## Zr2Au4Mg3 (space group P-3m1, #164)
HSE results
E_form: -0.49 eV/atom

## Gd2Co2B3C (space group P1)
HSE results
electronic DOS in a window of about ±0.2 eV centered on the Fermi energy: 0.213 states/eV per atom
electron spin polarization in an energy window around E_F: 2.32 %
largest atomic spin magnetic moment: 7.031 Bohr magnetons

## Fe4Ga3Ge (space group P4/mmm, #123)
PBEsol+SOC results
electronic DOS in a window of about ±0.2 eV centered on the Fermi energy: 1.003 states/eV per atom
largest atomic spin magnetic moment: 0.719 Bohr magnetons
largest single-atom μ_orb (magnitude): 0.035 Bohr magnetons

## ordered HfGa0.75Al0.25 (space group Pmm2, #25)
r2SCAN+SOC results
electronic DOS in a window of about ±0.2 eV centered on the Fermi energy: 0.503 states/eV per atom

## CuCo5 (space group Cmmm, #65)
GGA-PBEsol results
longitudinal acoustic velocity (polycrystalline average): 6.224 km s⁻¹
speed of sound (shear waves, polycrystal): 3.320 km s⁻¹
Θ_D (elastic): 503.5 K

## SbNO2F6 (space group Cmmm, #65), under 4 GPa
r2SCAN+D3(BJ) results
median photon energy of the optical transitions: 11.74 eV

## Ru3Ga2B2 (space group Cmmm, #65)
HSE results
atomic volume: 11.2 A^3/atom

## TaMnNi5Rh (space group Pmmm), +1.6% uniaxial strain along [010], other dimensions held
GGA-PBEsol results
589 nm reflectivity: 64.58 %
refractive index n (λ = 589 nm): 4.273
imaginary part of the refractive index at 589 nm: 4.522
refractive index n (λ = 193 nm): 1.060
imaginary part of the refractive index at 193 nm: 2.136

## LaAu2Cd2 (space group I4/mmm, #139)
AM05 results
electronic DOS in a window of about ±0.2 eV centered on the Fermi energy: 0.494 states/eV per atom

## TaTiSi (space group P4/nmm, #129)
MACE-MPA-0 (machine-learned potential) results
lowest optical phonon frequency at Γ (imaginary shown as negative): 117.2 1/cm

## chromium monosilicide (CrSi) (space group P2_1/c, #14), -3% strain applied along the [100] axis
DFT-LDA results
calculated VBM–CBM gap: 0.00 eV
experiment: unstrained CrSi (P213): band gap 0 eV (metallic, no gap)

## HfWTi2Si4 (space group Pmm2, #25)
r²SCAN results
maximum distance from Ti to its first-shell neighbors: 3.066 angstrom

## tetragonal dichromium boride
DFT-LDA results
589 nm reflectivity: 60.09 %
refractive index n (λ = 589 nm): 3.725
imaginary part of the refractive index at 589 nm: 3.874
refractive index n (λ = 193 nm): 1.328
imaginary part of the refractive index at 193 nm: 2.378

## TiCuB (space group P-3m1, #164)
SCAN results
remark: doubtful: the average over energy may be far from the value at the Fermi level itself, and can even change the other way
electronic DOS in a window of about ±0.2 eV centered on the Fermi energy: 0.423 states/eV per atom

## ordered Ba0.5Ca0.5Mn2As2 (space group Pm, #6), +2% biaxial strain parallel to (001)
HSE results
electronic DOS in a window of about ±0.2 eV centered on the Fermi energy: 0.113 states/eV per atom
largest atomic spin magnetic moment: 4.210 Bohr magnetons

## AgCuInGaSe4 (space group I-4, #82), +3% biaxial strain parallel to (100)
optB86b-vdW results
calculated VBM–CBM gap: 0.00 eV

## Sc2ZrNiCu2Al3 (space group Amm2, #38), +0.75% biaxial strain parallel to (100)
HSE results
atomic volume: 16.4 A^3/atom

## Ba3Tb2O5Cl2 (space group I4/mmm, #139), +2.4% biaxial strain parallel to (110)
r²SCAN results
total magnetic moment per atom: 1.00 μB per atom

## BaCu2SnGe (space group I4mm, #107), -1.2% biaxial strain parallel to (001)
GGA-PBEsol results
atomic volume: 21.0 A^3/atom

## ordered MoS0.5Se1.5 (space group P3m1, #156)
DFT-LDA results
calculated VBM–CBM gap: 0.73 eV

## Ba2InO4 (space group I4/mmm)
HSE results
elastic constant C33: 173.5 GPa
elastic constant C44: 41.98 GPa
ν_VRH: 0.292
longitudinal acoustic velocity (polycrystalline average): 5.009 km s⁻¹
speed of sound (shear waves, polycrystal): 2.715 km s⁻¹
Θ_D (elastic): 352.2 K

## AsNO (space group Cc, #9)
r²SCAN results
electron band mass: 0.51 m₀

## chlorotrifluorosilane (SiClF3) (space group Cmc2_1, #36), under 3 GPa
HSE06+D3 results
calculated VBM–CBM gap: 8.16 eV

## MgNi2Sb (space group Fm-3m, #225)
r²SCAN results
elastic constant C44: 75.77 GPa
ν_VRH: 0.337
longitudinal acoustic velocity (polycrystalline average): 5.000 km s⁻¹
speed of sound (shear waves, polycrystal): 2.477 km s⁻¹
Θ_D (elastic): 341.4 K

## Sc5RuPd4 (space group P4/mmm)
GGA-PBEsol results
lowest optical phonon frequency at Γ (imaginary shown as negative): 51.32 1/cm

## La2Pt4InPb3 (space group P-4m2)
TASK results
refractive index n (λ = 589 nm): 2.528
refractive index n (λ = 193 nm): 1.559
imaginary part of the refractive index at 193 nm: 1.916

## Mn3Al2Ge (space group Cmmm, #65)
rVV10 results
calculated VBM–CBM gap: 0.00 eV

## Ca2Ti2SnO8 (space group C2/m, #12)
GGA-PBEsol results
remark: doubtful
electron band mass: 2.08 m₀

## BaV2SnO6 (space group P4/mmm)
r2SCAN+rVV10 results
remark: doubtful: it includes the strain energy of another functional's geometry
E_form: -2.57 eV/atom

## TlAgCdS2 (space group P2/c, #13), with the lattice vectors of KAgCdS2
r2SCANh results
calculated VBM–CBM gap: 2.19 eV

## D019 Fe3Ga, +1.5% biaxial strain parallel to (0001)
AM05 results
electronic DOS in a window of about ±0.2 eV centered on the Fermi energy: 0.606 states/eV per atom
electron spin polarization in an energy window around E_F: -23.75 %
largest atomic spin magnetic moment: 2.220 Bohr magnetons
experiment: unstrained Fe3Ga (Fm-3m): ordered moment 1.5 μB (for Fe, 298 K, site A)

## Ge2Bi2S2Te3 (space group R3m, #160)
DFT-LDA results
electron band mass: 0.21 m₀